Compound & Symmetry & Method & Volume per atom [Å³/atom] \\
\hline
monoclinic Bi2CdS4 & C2/m & r2SCAN+rVV10 & 26.2 \\